Simulation summary

Calculations on InAlN2 [R-3m] (+3.6% biaxial strain in the (0001) plane) with r2SCAN yield a calculated E_gap of 1.87 eV. As measured, Al0.5In0.5N (alloy, wurtzite, P63mc) has an optical gap of 2.56 eV (film, sputtered on sapphire, degenerate n-type 10^20-10^21 cm-3, Burstein-Moss shifted). Calculations on GeS2 [No. 152] (+0.75% biaxial strain in the (0001) plane) with HSE06 yield a calculated E_gap of 3.04 eV. Experimentally, unstrained GeS2 (amorphous) has an optical gap of 3.07 eV.